| Compound | Symmetry | Case | Theory | Remark | Result |
|---|---|---|---|---|---|
| Sb2SSeI2 | Pmn2_1 | ε_[010] = +2.4%, uniaxial | PBE+D3(BJ) | doubtful | hole effective mass m_h* harmonically averaged over directions 1.831 m_e |
| SnGeSe2 | - | sheet, +4.8% in-plane biaxial strain | PBE | - | hole effective mass m_h* harmonically averaged over directions 0.596 m_e; E_strain 24.71 meV per atom; mean in-plane stress (σ_xx + σ_yy)/2 (negative in compression) 1.587 N/m |